Simulation summary

Crystal  Symmetry  Method  Elastic tensor component C44 [GPa]  Polycrystalline Poisson's ratio ν (Hill average)  Isotropic aggregate VP [km s⁻¹]  Transverse elastic wave velocity in the polycrystal [km s⁻¹]  Debye temperature (elastic) [K]
AgBGeO4  I-4  MACE-MPA-0 (machine-learned potential)  30.67  0.353  5.674  2.702  390.3
RbNaCdTe2  I-4m2  SevenNet-0+D3(BJ) (machine-learned potential)  6.20  0.310  2.480  1.302  135.2
BaCuSn3  I4mm  PET-OMat-S (machine-learned potential)  20.73  0.342  3.204  1.569  173.7
Ru3P2  P-3m1  MACE-MPA-0 (machine-learned potential)  121.9  0.359  6.386  2.997  417.5
InBiS2  R3m  PET-OMAD-S (machine-learned potential)  16.25  0.313  3.041  1.587  179.8
ScCuAl2  P4/mmm  PET-OMat-S (machine-learned potential)  80.21  0.261  6.219  3.537  461.1
SrSn2As2  R-3m  GGA-PBEsol  43.59  0.229  3.924  2.325  255.0
LiNbOsSn  F-43m  N12  115.7  0.287  5.275  2.882  384.2